Computed values

CoPd in Cmmm by SevenNet-l3i5 (machine-learned potential) => ΔH<sub>f</sub> 0.05 eV per atom
PtTaAs<sub>2</sub>I<sub>2</sub> in Pm, No. 6 by PBE+D3(BJ) => ΔH<sub>f</sub> -0.24 eV per atom
rutile NbO<sub>2</sub> by r2SCAN => ΔH<sub>f</sub> -2.80 eV per atom [observed: formation enthalpy = -797 kJ/mol, or -2.75 eV/atom (rutile type)]
SnGeC<sub>14</sub> in P-42m, No. 111 by PBE => ΔH<sub>f</sub> 1.02 eV per atom
Al<sub>2</sub>BiLaO<sub>6</sub> in P4/nbm, No. 125 by revTPSS (remark: doubtful: it includes the strain energy of another functional's geometry) => ΔH<sub>f</sub> -2.78 eV per atom
pyrite-type RuS<sub>2</sub> in Pa-3, No. 205 by PBE (remark: doubtful: it includes the strain energy of another functional's geometry) => ΔH<sub>f</sub> -0.57 eV per atom [observed: formation enthalpy = -49.2 kcal/mol, or -0.711 eV/atom (298 K)]
NiBNP in P-6m2, No. 187 by LDA => ΔH<sub>f</sub> 0.37 eV per atom
WC-type NbN in P-6m2, No. 187 by PBEsol => ΔH<sub>f</sub> -1.37 eV per atom [observed: NbN (phase not stated): formation enthalpy = -236.4 kJ/mol (298.15 K)]
SnPt<sub>2</sub>Fe<sub>2</sub>Sb in R3m, No. 160 by PBEsol => ΔH<sub>f</sub> -0.09 eV per atom
GeSnO<sub>3</sub> in Pm-3m, No. 221 by PBE => ΔH<sub>f</sub> -0.92 eV per atom
Mn3SeTe2 in Imm2 by SevenNet-0 (machine-learned potential) => ΔH<sub>f</sub> -0.18 eV per atom
ZnMg<sub>5</sub> in P2/m, No. 10 by PBE => ΔH<sub>f</sub> 0.00 eV per atom
Nb<sub>3</sub>SrS<sub>6</sub> in R3m, No. 160 by r2SCAN (remark: doubtful: it includes the strain energy of another functional's geometry) => ΔH<sub>f</sub> -1.15 eV per atom
PdPtGeSi in P2<sub>1</sub>/m, No. 11 by MACE-MPA-0 (machine-learned potential) => ΔH<sub>f</sub> -0.55 eV per atom
Ga<sub>2</sub>AlScO<sub>6</sub> in R3, No. 146 by PBEsol => ΔH<sub>f</sub> -2.64 eV per atom
In<sub>2</sub>Cu<sub>2</sub>SSe<sub>3</sub> in C2, No. 5 by LDA => ΔH<sub>f</sub> -0.45 eV per atom